Simulation summary

Task: estimate the r2SCAN+D4 result for CuC4N3 (Ima2, No. 46).
Answer: ΔEf 0.4 eV atom⁻¹

Task: estimate the r2SCAN+rVV10 result for Rb2NaScCl6 (Fm-3m).
Answer: DOS effective mass of electrons mde 12.36 m_0, electron effective mass in the lightest direction 3.90 m_0, electron effective mass in the heaviest direction 3.90 m_0, splitting between the lowest and next conduction bands at the conduction band minimum 0.00 eV, hole DOS mass 8.18 m_0 and smallest principal effective mass of holes 2.13 m_0

Task: estimate the PBEsol with the coupling to phonons result for ZnTc2Ti5 (P4/mmm, No. 123).
Answer: Sommerfeld constant γ 31.55 mJ/(mol K²)

Task: estimate the r2SCAN meta-GGA result for O1-lithium titanium disulfide (remark: the magnetic order is undecided).
Answer: maximum local magnetic moment 0.67 Bohr magnetons, μ_0M_s 0.16 T, magnitude of the spin polarization at the Fermi level 37 % and FM stabilisation energy against the most favourable competing order 2 meV per magnetic atom

Q: What does r2SCAN+rVV10 give for LaAgOS (P4/nmm, No. 129)?
A: The static dielectric constant ε0 is 23.

Task: estimate the r2SCAN meta-GGA result for Li2NaSb (Fm-3m, No. 225).
Answer: static dielectric constant ε0 15

Q: What does r2SCAN meta-GGA give for Sn8Cu5Mg5Sc3 (R3m, No. 160)?
A: The calculated density is 5.52 g/cm³, the decomposition energy (negative if stable) is 125 meV atom⁻¹, the atomization energy per atom is 3.40 eV atom⁻¹ and the DOS at the Fermi level is 0.37 per eV per atom.

Task: estimate the r2SCAN+rVV10 result for Ta3TeSe5 (P3m1, No. 156).
Answer: calculated density 8.58 g/cm³, decomposition energy (negative if stable) 39 meV atom⁻¹, atomization energy per atom 5.37 eV atom⁻¹ and DOS at the Fermi level 0.59 per eV per atom

Task: estimate the r2SCAN+rVV10, averaged at 300 K result for Ga4HgAs4Se (R3m, No. 160).
Answer: ⟨mh*⟩ 0.44 m_0

Task: estimate the r2SCAN meta-GGA result for NaSbO2 (C2/c).
Answer: DOS effective mass of electrons mde 0.45 m_0, electron effective mass in the lightest direction 0.28 m_0, electron effective mass in the heaviest direction 0.71 m_0, splitting between the lowest and next conduction bands at the conduction band minimum 1.66 eV, hole DOS mass 2.27 m_0 and smallest principal effective mass of holes 0.62 m_0

Task: estimate the HSE06 hybrid DFT result for Ca5P3H (P6_3/mcm, No. 193).
Answer: magnetization M 0.0 Bohr magnetons per atom

Q: What does GGA-PBEsol give for ScTa3C4 (Pm-3m)?
A: The lowest intraband plasma frequency over all polarization directions is 6.21 eV, the maximum plasma frequency over all directions is 6.21 eV, the rms group velocity of electrons at the Fermi energy is 7.93 10⁵ m/s, the ρλ is 10.2 10⁻¹⁶ Ω m², the resistivity–mean free path product along the most favorable axis is 10.2 10⁻¹⁶ Ω m² and the product of bulk resistivity and mean free path along the least favourable axis is 10.2 10⁻¹⁶ Ω m².

Task: estimate the r2SCAN+rVV10 result for WOBrCl (C2/m, No. 12).
Answer: transparency bandwidth above the lowest plasmon energy 0.51 eV, width of the energy window where the principal components of Re ε differ in sign 2.15 eV, chroma √(a*² + b*²) 32, color coordinate L* 65, a* value -3 and b* color value (+ yellow, − blue) 32

Q: What does r2SCAN meta-GGA give for Sn20Mg3Ba4 (R3m, No. 160)?
A: The calculated density is 5.48 g/cm³, the decomposition energy (negative if stable) is 90 meV atom⁻¹, the atomization energy per atom is 3.17 eV atom⁻¹ and the DOS at the Fermi level is 0.31 per eV per atom.

Task: estimate the the Bethe-Salpeter equation (on r2SCAN's bands) result for SiICl (P21/m).
Answer: BSE-calculated electron–hole binding energy of the lowest-lying spin-singlet exciton 0.694 eV, first bright exciton energy above S1 0.000 meV, total oscillator strength of the lowest bright exciton 0.49 per nm³, oscillator strength of the first bright exciton along its strongest polarization direction 1.5 per nm³ and ΔEST 101.8 meV

Q: What does r2SCAN, averaged at 300 K give for lead(II) metavanadate (C2/m, No. 12)?
A: The ⟨mh*⟩ is 2.83 m_0.